When a free-standing 1.78 nm thick (10-10) film of Ta2N in P-3m1 (20 atomic layers, both faces Ta-terminated and cut 0.89 Å above the next Ta layer, 300 K, current along [1-210], by projection on atomic spheres) is calculated with r2SCAN meta-GGA (remark: magnetic here, unlike the bulk, perhaps spuriously; functionals differ widely on its moments), the fraction of the ballistic conductance carried by layer 1 from the top (Ta) is 10.6 %, the fraction of the ballistic conductance carried by layer 2 from the top (Ta) is 7.2 %, the fraction of the ballistic conductance carried by layer 3 from the top (N) is 0.8 %, the fraction of the ballistic conductance carried by layer 4 from the top (Ta) is 5.4 %, the fraction of the ballistic conductance carried by layer 5 from the top (Ta) is 5.3 % and the fraction of the ballistic conductance carried by layer 6 from the top (N) is 0.8 %.

When WF6* + Zn* → WF5* + ZnF* on W(110) is calculated with optB88-vdW//rev-vdW-DF2 (remark: the same calculation in rev-vdW-DF2 missed its lab check; an adsorbed state has a lower form, perhaps behind a barrier; only an estimate, as no saddle converged; further bonds break past the saddle), the ETS − EIS, with the reactants adsorbed separately as the initial state is 0.13 eV.

When a Zn atom (bonded to 4 O; 3.32 Å from the defect) at an O vacancy holding one H (charge -1; as H on metal; the missing O was bonded to 3 In; nearest metals In at 1.7 Å, In at 1.9 Å, In at 2.2 Å, In at 3.3 Å and In at 3.7 Å) in amorphous In-Zn-O with In:Zn = 2:1 is calculated with LAK on r2SCAN geometries (remark: such values missed their lab check; a learned potential made the glass; it may ionize in a larger cell; metals trap two of the electrons, and in HSE06 such forms are almost never as stable as charge +1), the QCC C_Q for Zn-67 is 20.5 MHz.

We ran transition-state theory on HSE06-D3(BJ)//r2SCAN+rVV10 on the reaction I* + H* → HI(g) (recombinative desorption) at two bonded surface atoms (Ge-I and Ge-H) on H-terminated Ge(110) except at the reaction site (1.36 nm² slab cell) (remark: r2SCAN+rVV10 missed its lab check on barriers; the products lie above the transition state) and found that its log10 of the rate constant in s⁻¹ at 300 °C is -3.9, its log10 of the rate constant in s⁻¹ at 400 °C is -1.3 and its log10 of the rate constant in s⁻¹ at 500 °C is 0.6.

We ran r2SCAN+rVV10 on rescaled rev-vdW-DF2 geometries on subsurface interstitial Si under the Al-terminated Al3Ti(110) surface (1.4 Si atoms/nm², most stable site 2.15 to 5 Å deep) (remark: the same calculation in rev-vdW-DF2 missed its lab check on pure metals; metastable, as a structure with a displaced host atom lies over 1 eV lower; reference state: metastable, as a structure with a displaced host atom lies lower) and found that its energy relative to adsorbed Si is 1.41 eV.

When the reaction Al(CH3)3* → Al(CH3)2* + CH3* on Ru(10-15) precovered with 2.4 Me-amd per nm² (1.69 nm² cell, Me-amd: N,N'-dimethylacetamidinate) is calculated with r2SCAN+rVV10//rev-vdW-DF2 (remark: the same calculation in rev-vdW-DF2 missed its lab check on clean surfaces' barriers; the barrier may be far too high, as the path may not begin at the reactant's lowest pose; any barrier to entering the layer is left out), the Ea,app (from the gas-phase reactant) is -1.93 eV.

We ran DFT (PBEsol) on Au at an interstitial site in zirconium orthosilicate (ZrSiO4) in I4_1/amd (most stable configuration on the diffusion path) (remark: a rival form or path lies close; not checked against measurements) and found that its relaxation volume at charge -1, Fermi level at the top of the valence band is 14.0 Å³ and its relaxation volume in charge state -1 with the Fermi level at the conduction band minimum is 9.9 Å³.

We ran r2SCAN on r2SCAN+rVV10 geometries on a surface In atom (bonded to H and 3 P; 0.1 Å below the adsorbate-free surface's top heavy atom) beside the adsorbed product of the step H2 → H* + H* (H2 dissociates at a bond to H) on clean (110) surface of InP (adsorbed at a surface density of 0.68 × 10¹⁴ per cm²) (remark: the product may have lower forms) and found that its net Bader charge of the indium atom in the ground state is 0.95 e and its net Bader charge of the core-ionized indium atom, core-hole charge included is 1.15 e.

When an O vacancy with added 2 H near the interface of SiO2 on GaN(1-100) (0.7 Å into the amorphous SiO2 from interface 1) is calculated with TASK (remark: one site in one model; includes a wider rearrangement of the stack; the same calculation in HSE06 missed its lab check), the +2/0 trap level above the GaN valence band edge is 2.42 eV.

We ran r2SCAN on HSE06 geometries on the H–Ti complex (H_i–Ti_Hf) in hafnium dioxide (HfO2) in Pca2_1 (charge 0, spin 1/2, about C1 symmetry, nucleus: Hf with 7 O at 2.05 to 2.30 Å, 3.37 Å from the atom with the most spin) (remark: the electron may be partly the host's own) and found that its spin-up minus spin-down electron count in the atom's Voronoi cell is 0.003 electrons.

We ran r2SCAN meta-GGA on a Zn atom (bonded to 4 O; 3.22 Å from the defect) at an O vacancy (charge +2; the missing O was bonded to 3 In and 1 Zn; nearest metals In at 2.2 Å, Zn at 2.2 Å, In at 2.5 Å, In at 2.5 Å and Zn at 3.2 Å) in amorphous In-Zn-O with In:Zn = 1:2 (remark: not checked against measurements; a learned potential made the glass; includes a lasting rearrangement of the glass; without the cell's charged background, about 0.2 eV higher per unit of positive charge; with the core hole its sign may differ) and found that its initial-state Zn 1s core-level binding energy shift relative to the Zn average in the defect-free film is 0.07 eV and its change in the atom's initial-state Zn 1s binding energy on introducing the defect is -0.05 eV.

We ran HSE06 on r2SCAN geometries on a Ga atom (bonded to 4 O; 2.88 Å from the defect) at an O vacancy holding one H (charge +1; as H on metal; the missing O was bonded to 2 Ga and 1 Zn; nearest metals Ga at 2.0 Å, Ga at 2.0 Å, Zn at 2.6 Å, Ga at 3.1 Å and Ga at 3.3 Å) in amorphous Ga-Zn-O with Ga:Zn = 5:1 (remark: such values missed their lab check; a learned potential made the glass) and found that its ⁷¹Ga C_Q is 17.4 MHz.

We ran HSE06-D3(BJ)//r2SCAN+rVV10 with a ωB97M-V cluster correction on the etch step (*O)(*Si)(*SiH)SiH + HCl(g) → (*O)(*SiH)SiHCl + *SiH (HCl breaking the Si-Si back bond; O inserted in one of its back bonds) on hydrogen-passivated Si(100)-2×1 surface with one hydrogen atom on each dimer atom (periodic slab with a lateral area of 1.18 nm²) (remark: not checked against measurements) and found that its pre-reaction adsorption energy (negative = favorable) is -0.30 eV.

When Ag migration by the interstitial mechanism in rutile SnO2 in P42/mnm (path: the lowest for long-range travel along one line, charge +2) is calculated with HSE06 hybrid DFT (remark: the supercell may bias an open shell's anisotropy; not checked against measurements), the minimum eigenvalue of ΔPij = Pij(saddle) − ⟨Pij(ground state)⟩, averaged over orientations, P being the elastic dipole tensor (positive for expansion) is -1.6 eV, the intermediate principal value of the saddle-point elastic dipole tensor relative to the orientation-averaged ground state (positive = expansive) is -0.2 eV and the max. principal value of the migration dipole tensor, transition state minus orientational average of the ground state (> 0 for expansion) is -0.2 eV.

When an O atom (bonded to 2 In, 1 Ga and 1 Zn; 2.53 Å from the defect) at an O vacancy holding one H (charge -1; as H on metal; the missing O was bonded to 2 In and 2 Zn; nearest metals Zn at 1.7 Å, In at 1.9 Å, Zn at 2.2 Å, In at 2.4 Å and Zn at 3.3 Å) in amorphous indium gallium zinc oxide with an atomic ratio of In:Ga:Zn = 3:1:1 is calculated with LAK on r2SCAN geometries (remark: such values missed their lab check; a learned potential made the glass; it may ionize in a larger cell; metals trap two of the electrons, and in HSE06 such forms are almost never as stable as charge +1), the ¹⁷O quadrupole coupling constant (C_Q) is -1.23 MHz.

We ran r2SCAN on r2SCAN+rVV10 geometries on an isolated slab with 6 metal-atom layers built from bulk P21/c ZrO2 in the (001) orientation (2×1, bare, 1 Al for Zr and 1 interstitial H per cell (54 Å²), dopants in the topmost cation layer) (remark: not checked against measurements; includes a lasting rearrangement of the host) and found that its reaction energy for Al doping that consumes corundum and H2O and yields monoclinic ZrO2 is -0.786 eV per Al and its dopant-induced shift in the vacuum-level step ΔE_vac (dopant side minus far side) is -0.62 eV.

When the surface reaction CH3CC_ads → CH2CC_ads + H_ads on Ti5Si3(0001), Si/Ti termination is calculated with RPBE//rev-vdW-DF2 (remark: not checked against measurements; the program warned about an electronic state), the surface reaction energy ΔE, each adsorbate in its own cell is 0.03 eV.

When the splitting of surface-bound HCOOH into surface-bound HCOO and one hydrogen adatom on iridium (111) precovered with methylcyclopentadienyl at an areal density of 1.9 nm⁻² (simulation cell of 1.61 nm² in the surface plane) is calculated with RPBE//rev-vdW-DF2 (remark: not checked against measurements), the surface reaction energy ΔE, each adsorbate in its own cell is -0.47 eV.

When S_Te defect in a free-standing GaTe monolayer is calculated with rev-vdW-DF2 (remark: not checked against measurements), the neutral formation energy relative to α-S and solid tellurium is -0.53 eV.

We ran r2SCAN-D4//ωB97X-D3(BJ) on the gas-phase ion-pair formation e⁻ + WCl5(NHtBu) → WCl4(NHtBu)⁺ + Cl⁻ + e⁻ (remark: not checked against measurements) and found that its thermochemical threshold at 0 K is 6.30 eV.

When Y/W co-substituted Pca2₁ Hf0.5Zr0.5O2 (Y on 6.25% of cation sites, W on 3.12% of cation sites) (unstressed, a single quasi-random Zr15Hf14Y2WO64 supercell, uniform P reversal in which polar and spacer layers trade places) is calculated with DFT-LDA (remark: the same calculation in r2SCAN+rVV10 missed its lab check; real films switch at far lower fields), the forward-switching intrinsic Ec, from the steepest gradient of the energy–polarization path is 12.2 MV/cm and the Ec,int from the path's maximum slope, backward direction is 11.3 MV/cm.

When MoSi2 deposited by thermal ALD (MoCl4 pulse, then SiH3N(CH3)2 pulse) on Mo/Si-terminated tetragonal MoSi2(110) (doses: 10 Pa for 2 s then 100 Pa for 10 s, with 5 s purges) is calculated with a mean-field microkinetic model on r2SCAN+rVV10//rev-vdW-DF2 (worse than guessing on published processes) (remark: this model missed its lab check; saturation is unsure, as dense layers rebuild the surface; self-limited growth, with solid C favoured; the amount may depend on the film's assumed reach; the outcome rests on a by-product's vapour pressure, which is very unsure), the net Mo growth per cycle at 400 °C is 18 atoms/nm² and the net Si growth per cycle at 400 °C is 36 atoms/nm².

When the CH3CH2I* → CH2CH2I* + H* step on the (111) facet of Rh precovered with 1.3 hfac per nm² (1.57 nm² cell, hfac: hexafluoroacetylacetonate) is calculated with rev-vdW-DF2 (remark: further bonds break past the saddle), the breaking C-H bond distance at the TS is 1.57 Å, the rigid-slab imaginary frequency at the first-order saddle point, given as a positive number is 925 cm-1, the net charge on the adsorbate at the saddle point (Bader partitioning) is 0.29 e and the ΔZPE‡ (forward) is -0.16 eV.

We ran ωB97M-V/SMD//B3LYP-D4 on the aqueous oxidation of the Ge-Ge bond of GeH3-GeH3 (a cluster model of germanium) by H2O2 (3 extra explicit waters, c(etchant) = 1 mol/L, oxidation in one step) (remark: this method missed its lab check) and found that its electronic energy of the transition state relative to the separated reactants (2 Ge-O bonds form, Ge-Ge breaks and O-O breaks) is 124.8 kJ/mol.